Pt4AsP6N (P1); LAK (remark: doubtful: it includes the strain energy of another functional's geometry); energy relative to the composition-weighted average of Pt2P3N and Pt2AsP3 in their P21 forms: 33.93 meV per atom